First-principles data

Crystal & Space group & Method & Volume at 300 K with vibrations by a learned potential [Å³ per atom] \\
\hline
Na3LuH2Si2O8 & P-1 & a learned potential, at 300 K with vibrations, on a structure that the potential relaxed and DFT didn't & 11.61 \\
Nb5B3C & Cmcm & a learned potential, at 300 K with vibrations, on a structure that the potential relaxed and DFT didn't & 12.25 \\
La2Cu3Cd14 & R-3m & a learned potential, at 300 K with vibrations, on a structure that the potential relaxed and DFT didn't & 20.85 \\
LaPdGe & Imm2 & a learned potential, at 300 K with vibrations, on a structure that the potential relaxed and DFT didn't & 21.57 \\
Mo2GaB2 & Cmmm & a learned potential, at 300 K with vibrations, on a structure that the potential relaxed and DFT didn't & 11.14 \\
Zr3B4C & R-3m & a learned potential, at 300 K with vibrations, on a structure that the potential relaxed and DFT didn't & 10.93 \\
LuCo6Ni6B6 & R-3m & a learned potential, at 300 K with vibrations, on a structure that the potential relaxed and DFT didn't & 9.84 \\
Hg3Pb4 & I-43d & a learned potential, at 300 K with vibrations, on a structure that the potential relaxed and DFT didn't & 28.17 \\
Rh5Zn2SiB2 & P4/mbm & a learned potential, at 300 K with vibrations, on a structure that the potential relaxed and DFT didn't & 12.06 \\